gas-phase dissociative ionization e⁻ + TaCl4(NMe2) → TaCl4 + NMe2⁺ + 2 e⁻ | PBE0-D3(BJ)//ωB97X-D3(BJ) (remark: not checked against measurements; a ground state's spin is unsure; the ion is taken intact, though it has a lower isomer) | minimum energy thermochemically required for the reaction at 0 K 11.85 eV
low-density amorphous structure of InGaZnO$_4$ at 4.75 grams per cubic centimetre, In atom (bonded to 5 O at 2.09 to 2.22 Å) (the lower in coupling of 2 such), defect-free, melt-quenched sample 2 | HSE06 on r2SCAN geometries (remark: such values missed their lab check, which had only other elements; a learned potential made the glass) | ¹¹⁵In C_Q -125 MHz
gas-phase reaction SnH2(NMe2)2 → SnH2(NMe2) + NMe2 | a collision-limit estimate on ωB97M-V//PBE0-D3(BJ) (remark: not checked against measurements) | upper bound on log10(k∞/s⁻¹) at 200 °C -6.7 | upper bound on log10(k∞/s⁻¹) at 300 °C -2.1 | upper bound on log10(k∞/s⁻¹) at 400 °C 1.2
Si(100) (2×1) reconstructed surface with every dimer atom capped by one H, reaction BCl3 → BCl2* + Cl*, supercell area 1.18 nm², p$_{gas}$ = 10 Pa | transition-state theory on r2SCAN+rVV10 (remark: this method missed its lab check on sticking probabilities; with estimated vibrations) | log10 of the net rate per site in s⁻¹ at 150 °C, for this reaction in the absence of competing ones -20.4 | log10 of the net rate per site in s⁻¹ at 250 °C, for this reaction in the absence of competing ones -16.4 | log10 of the net rate per site in s⁻¹ at 350 °C, for this reaction in the absence of competing ones -13.7 | log10 of the net rate per site in s⁻¹ at 450 °C, for this reaction in the absence of competing ones -12.1
electron-impact ion-pair formation from gas-phase Ti(O)H$_2$ giving rearranged TiH$_2$⁺ and O⁻ | B2GP-PLYP-D3(BJ)//ωB97X-D3(BJ) (remark: not checked against measurements) | minimum energy thermochemically required for the reaction at 0 K 12.67 eV
4H-CSi in No. 186, complex formed by an interstitial O atom and an O-for-C substitution, 4H polytype, charge +1, spin 1/2, on the hexagonal site of C, about Cs symmetry, nucleus: Si with 3 C at 1.87 to 1.89 Å, with the most spin | DD-PBE0 on HSE06 geometries (remark: this charge is never the stable one; the isotropic part lacks core polarization) | Fermi-contact hyperfine coupling a for silicon-29 -441 MHz | anisotropic ²⁹Si hyperfine constant b (A∥ = a + 2b) -58.6 MHz
gaseous SiF(SH), name: fluoro(sulfanyl)silicon | ωB97X-D3(BJ) | internuclear separation R(Si–F) 1.617 Å | internuclear separation R(Si–S) 2.134 Å | fluorine–silicon–sulfur angle 98 °
gas-phase ion-pair dissociation e⁻ + SiFI2 → SiI2⁺ + F⁻ + e⁻ | CCSD(T)//ωB97X-D3(BJ) (remark: not checked against measurements) | minimum energy thermochemically required for the reaction at 0 K 10.02 eV
gas-phase reaction SeH(nPr) → Se + C3H8 | ωB97M(2)//PBE0-D3(BJ) (remark: not checked against measurements) | enthalpy of reaction at 298 K 157.2 kJ/mol
amorphous multicomponent oxide with In, Ga and Zn cations in a mole ratio of 4:2:3, O atom (bonded to 3 In and 1 Zn; 3.33 Å from the defect) at interstitial H (charge -1; as a hydroxyl; nearest metals Ga at 2.4 Å, Zn at 2.6 Å, Zn at 2.8 Å, In at 2.9 Å and Ga at 3.0 Å) | DFT-r2SCAN (remark: such values missed their lab check; a learned potential made the glass; metals trap two of the electrons, and in HSE06 such forms are almost never as stable as charge +1) | electric quadrupole coupling constant C_Q of the O-17 nucleus -1.94 MHz | asymmetry η$_Q$ of the quadrupole coupling tensor 0.29
2-atom zinc nucleus on the clean monoclinic HfO$_2$(-111) surface, prior to any reaction with the substrate | HSE06+D3(BJ)//r2SCAN+rVV10 (remark: the same calculation in r2SCAN+rVV10 missed its lab check; the program warned about an electronic state) | energy of the heaped or upright form less the flat-lying form 0.12 eV
SiCl$_4$/β-Si$_3$N$_4$(10-10) with 4.5 NH$_2$ and 4.5 NH per nm², molecularly adsorbed at 0.76 per nm² | HSE06-D3//r2SCAN+rVV10 (remark: not checked against measurements) | E$_{ads}$ (negative for stable adsorption) -1.04 eV
the reaction AlH(CH3)Br* → Al(CH3)Br* + H* on Al-terminated Al3Ta(110) | rev-vdW-DF2 (remark: this method missed its lab check; the top lies below the separated reactants or products) | activation barrier relative to the adsorbed reactant 0.45 eV | E$_{TS}$ relative to the gas-phase reactant -1.60 eV
the aqueous conversion of [RuO3(OH)2]²⁻ (trigonal bipyramidal, triplet) to [RuO4]²⁻ (tetrahedral, triplet), balanced by liquid water | PBE0-D3(BJ)/SMD//B3LYP-D4 with no outer waters (remark: not checked against measurements) | standard ΔG at 25 °C 10.6 kJ/mol
In–Hg pair (neutral atoms, isolated), lowest-energy state found, classical scattering from the repulsive branch, as a function of c.m. collision energy | scalar-relativistic PBE0 (remark: not checked against measurements) | momentum-transfer cross section at 100 eV 5.86 Å² | momentum-transfer cross section at 300 eV 3.85 Å² | momentum-transfer cross section at 1000 eV 2.21 Å² | momentum-transfer cross section at 3000 eV 1.24 Å²
As dangling bond with one As, one Ga and one In back-bond near the Al$_2$O$_3$/As-terminated In$_{0.5}$Ga$_{0.5}$As(001) interface, 1.3 Å into the In0.5Ga0.5As from interface 1, the upper As-terminated (001) face of In0.5Ga0.5As against Al2O3, total charge +1, reaction: As-H + H on an anion → bare As + H2 | HISS + transition-state theory with a kT/h prefactor (remark: one path at one site in one model; the reactants have a lower arrangement; a lower spin state wasn't relaxed; not checked against measurements) | log10 k$_f$ (k$_f$ in s⁻¹, ZPE-corrected) at 125 °C 0.9 | log10 k$_f$ (k$_f$ in s⁻¹, ZPE-corrected) at 400 °C 6.0